Calculated properties

Ca3YRhO6 (space group R-3c) was studied in DFT (r2SCAN), where its per-atom electron population of the occupied Y(4d) states equals 1.3, its mean energy of the filled yttrium 4d states measured from the valence band edge equals -3.68 eV, its per-atom electron population of the occupied Rh(4d) states equals 7.3, its mean energy of the filled rhodium 4d states measured from the valence band edge equals -2.65 eV, its per-atom electron population of the occupied O(2p) states equals 5.1 and its mean energy of the filled oxygen 2p states measured from the valence band edge equals -3.20 eV. Within r2SCAN+U, Mo2O2(PO4)(P2O7) (space group P-1) is found to have an average Bader volume of Mo of 9.3 Å3, an average Bader volume of P of 2.8 Å3 and an average Bader volume of O of 16.1 Å3. Within r2SCAN+rVV10, C4H6N2O4S (space group P-1, No. 2) is found to have a m_e* (DOS) of 3.8 m0, an effective conduction band density of states (300 K) of 1.8e+20 cm^-3, a ΔE to next CB of 0.12 eV, a hole effective mass m_h* of 32 m0, a density of states effective mass of holes of 19 m0 and an effective density of states in the valence band at 300 K of 2.1e+21 cm^-3. Within DFT (r2SCAN), TmPtSb (space group F-43m, No. 216) is found to have a bulk modulus B_0 of 114 GPa. Within DFT (r2SCAN), InGa3 (space group P63/mmc, No. 194) is found to have a per-atom electron population of the occupied In(5s) states of 1.2, a DOS-weighted average of E − E_F over occupied In 5s states of -4.57 eV, a per-atom electron population of the occupied In(5p) states of 1.7, a DOS-weighted average of E − E_F over occupied In 5p states of -4.31 eV, a per-atom electron population of the occupied Ga(4s) states of 1.3 and a DOS-weighted average of E − E_F over occupied Ga 4s states of -5.02 eV. C16H12N2O6Zn (space group P-1, No. 2) was studied in r2SCAN+rVV10, where its single-crystal elastic constant C24 equals 2.3 GPa, its single-crystal elastic constant C25 equals -5.3 GPa, its single-crystal elastic constant C26 equals 7.3 GPa, its single-crystal elastic constant C34 equals 4.1 GPa, its single-crystal elastic constant C35 equals -1.3 GPa and its single-crystal elastic constant C36 equals -0.8 GPa. Ca2ZnSn3 (space group P63/mmc, No. 194) was studied in DFT (r2SCAN), where its per-atom electron population of the occupied Zn(3d) states equals 10, its DOS-weighted average of E − E_F over occupied Zn 3d states equals -8.15 eV, its per-atom electron population of the occupied Sn(5s) states equals 1.6, its DOS-weighted average of E − E_F over occupied Sn 5s states equals -7.99 eV, its per-atom electron population of the occupied Sn(5p) states equals 3.5 and its DOS-weighted average of E − E_F over occupied Sn 5p states equals -2.90 eV. Within DFT (r2SCAN), YPdCuSn2 (space group I-4m2, No. 119) is found to have a theoretical VBM–CBM gap of 0.00 eV. Within r2SCAN+rVV10, C7H7NO6Sr (space group P-1) is found to have an effective mass of holes at 15° to the c-axis of 2.7 m0, an effective hole mass along a direction 18 degrees from the crystallographic b axis of 5.0 m0 and an effective mass of holes at 7° to the bc-plane normal of 35 m0. Y6SiSe2S3 (space group C2/m) was studied in DFT (r2SCAN), where its plasma energy equals 4.16 eV, its rms Fermi velocity ⟨v_F²⟩^(1/2) equals 6.48 ×10⁵ m/s, its product of resistivity and mean free path equals 19.5 ×10⁻¹⁶ Ω m², its ω_p,min equals 3.89 eV, its Drude plasma energy (maximum over directions) equals 4.55 eV and its product of bulk resistivity and mean free path (ρ_0λ) along the optimal axis equals 16.9 ×10⁻¹⁶ Ω m². Within hybrid DFT (HSE06), Cs2MnBr4 (space group Pnma, No. 62) is found to have a theoretical minimum direct energy gap of 4.77 eV. Within DFT (r2SCAN), Ti2MoAu (space group P4/mmm, No. 123) is found to have a mean imaginary part of the interband dielectric function from 800 to 2500 nm of 31. Co3Pt7 (space group C2/m, No. 12) was studied in DFT (r2SCAN), where its magnetic moment equals 0.88 Bohr magnetons per atom. Within r2SCAN+U+rVV10, Tl3VBr7 (space group C2, No. 5) is found to have a mean atomic volume of 30.9 A^3/atom. Within DFT (r2SCAN), Ca2Au3 (space group Immm, No. 71) is found to have a density of states at the Fermi energy including spin-orbit interaction of 0.38 per eV per atom. Within DFT (r2SCAN), Ni2InGa (space group P63/mmc, No. 194) is found to have a plasma energy of 5.79 eV, an rms Fermi velocity ⟨v_F²⟩^(1/2) of 6.52 ×10⁵ m/s, a product of resistivity and mean free path of 9.79 ×10⁻¹⁶ Ω m², an ω_p,min of 4.69 eV, a Drude plasma energy (maximum over directions) of 6.27 eV and a product of bulk resistivity and mean free path (ρ_0λ) along the optimal axis of 8.55 ×10⁻¹⁶ Ω m². Within DFT (r2SCAN), CuAg4Au4 (space group I4/mmm) is found to have a N(E_F) of 0.27 per eV per atom. CaCu9Cd2 (space group P4/mbm, No. 127) was studied in DFT (r2SCAN), where its ⟨q_Bader⟩(Ca) equals 1.41 e, its ⟨q_Bader⟩(Cu) equals -0.19 e and its ⟨q_Bader⟩(Cd) equals 0.13 e. Pb2GdTaO6 (space group C2/m, No. 12) was studied in DFT (r2SCAN), where its effective density of states in the valence band at 300 K equals 3.2e+19 cm^-3, its energy separation to the next valence band of the same spin equals 0.56 eV and its depth of the opposite-spin valence-band top below the VBM equals 0.02 eV. Mn2Am3Sb3O14 (space group R-3m) was studied in r2SCAN+U, where its ⟨q_Bader⟩(Mn) equals 1.56 e, its ⟨q_Bader⟩(Am) equals 2.12 e, its ⟨q_Bader⟩(Sb) equals 3.07 e and its ⟨q_Bader⟩(O) equals -1.34 e. Rh3Sn (space group P63/mmc, No. 194) was studied in DFT (r2SCAN), where its per-atom electron population of the occupied Rh(4d) states equals 8.3, its DOS-weighted average of E − E_F over occupied Rh 4d states equals -2.62 eV, its per-atom electron population of the occupied Sn(5s) states equals 1.3, its DOS-weighted average of E − E_F over occupied Sn 5s states equals -8.43 eV, its per-atom electron population of the occupied Sn(5p) states equals 2.5 and its DOS-weighted average of E − E_F over occupied Sn 5p states equals -4.35 eV. Within DFT (r2SCAN), Cr4ZnGaC2 (space group P-6m2) is found to have an E_f of -0.04 eV/atom. Zr2FeCu (space group P4/mmm, No. 123) was studied in DFT (r2SCAN), where its N(E_F) equals 0.82 per eV per atom. Within DFT (r2SCAN), MnPd5Pt2 (space group Pbam, No. 55) is found to have a Mn 3d partial density of states at the Fermi level per eV per Mn atom of 0.21, a Pd 4d partial density of states at the Fermi level per eV per Pd atom of 1.24 and a Pt 5d partial density of states at the Fermi level per eV per Pt atom of 1.37.